Calculated properties

Q: What does r2SCAN give for a (0 1 0)-oriented CrB-type VB surface?
A: The surface energy per unit area is 4.06 J/m2.